Simulation summary

a free-standing (101) film of 6 cation layers cut from anatase (I41/amd) TiO2 (2×1 cell, bare, doped with 1 Zn for Ti and 1 O vacancy per 39 Å² cell, dopants in the middle layers) was studied in r2SCAN+rVV10 (remark: not checked against measurements), where its avg. effective CN of Zn equals 4.9, its mean Zn bond distance equals 1.987 Å, its ⟨q_Bader⟩ of Zn equals 1.38 e, its closest Zn-to-O-vacancy distance equals 1.99 Å and its mean change of the bond vectors well away from the dopants equals 0.02 Å.